Task: estimate the MACE-MPA-0 (machine-learned potential) result for WMoSi₃C₅ [R3m, #160] (remark: without LO-TO splitting).
Answer: highest-frequency Γ mode without LO–TO splitting 710 1/cm

Q: What does PBEsol give for BeOsSi [I4mm, #107]?
A: The electron effective mass m* is 0.52 m₀.

Task: estimate the r2SCAN result for Mg₃CdAg₂ [P4/mmm, #123] (remark: doubtful: the k-mesh, or the interpolation on it, may be too coarse).
Answer: density of states within about 0.2 eV of the Fermi energy 0.262 states/eV per atom

Task: estimate the PBEsol result for GaAl₄N₅ [I4̄, #82] (uniaxial strain ε = +3% along [110]).
Answer: V/N 10.8 Å3/atom

Q: What does PBEsol give for Ti3MoZn2 [Cmmm]?
A: The V/N is 15.1 Å3/atom.

Task: estimate the SOGGA result for Mg4SnO5 [I4].
Answer: hole effective mass (harmonic mean over directions) 1.012 m₀

Task: estimate the evGW0@r2SCAN result for HfGa₂F₈ [C2/m, #12].
Answer: calculated minimum direct band gap 7.694 eV

Q: What does optB88-vdW give for RbKZnTe [F-43m] (on the lattice of RbKHgTe)?
A: The electron effective mass m* is 0.37 m₀.

Task: estimate the SCAN0 result for Sn₂Mg₂SSe₃ [P3m1, #156].
Answer: calculated band gap 2.17 eV

Task: estimate the r2SCAN result for SiSb₄Te₇ [P3̄m1, #164] (remark: doubtful: it includes the strain energy of another functional's geometry).
Answer: ΔEf -0.06 eV atom⁻¹

Q: What does PBEsol give for Cd₃Mg₃SSe₅ [Cm, #8]?
A: The hole effective mass (harmonic mean over directions) is 0.416 m₀.

Task: estimate the PET-OMAD-S (machine-learned potential) result for Ga₂NP [Pmn2₁, #31].
Answer: ΔEf -0.30 eV atom⁻¹

Q: What does MACE-MPA-0 (machine-learned potential) give for La6C2InSb [Fm-3m]?
A: The frequency of the lowest Γ-point optical mode (negative values denote imaginary frequencies) is -90.98 1/cm.

Task: estimate the r2SCAN result for Y₃CuS₆ [P1̄, #2].
Answer: VRH shear modulus G 27.37 GPa, polycrystalline Young's modulus (Hill) 72.22 GPa, Hill-averaged Poisson ratio 0.320, longitudinal sound velocity vl (polycrystalline) 5.138 km/s and transverse sound velocity vt of the polycrystalline aggregate 2.646 km/s

Q: What does PBEsol give for α-strontium metasilicate [C2/c, #15] (-1% (010) biaxial strain) (remark: doubtful)?
A: The hole effective mass (harmonic mean over directions) is 4.096 m₀.

Task: estimate the PBEsol result for Th₄N₂Sb₂SO [C222, #21].
Answer: ΔEf -1.79 eV atom⁻¹